First-principles data

crystal & space group & method & color coordinate L* & a* coordinate in CIELAB color space & colour coordinate b* & CIELAB chroma C* \\
\hline
La$_{2}$CuAu$_{3}$Si$_{4}$ & P$\bar{4}$m2 & r2SCAN & 76 & -2 & -1 & 2 \\